## YInS3 (Pnma)
mBEEF results
formation energy from the elements: -1.44 eV atom⁻¹

## intermetallic Ti3Ag2Ga (P4/mmm, #123)
DFT (PBEsol) results
formation energy from the elements: -0.17 eV atom⁻¹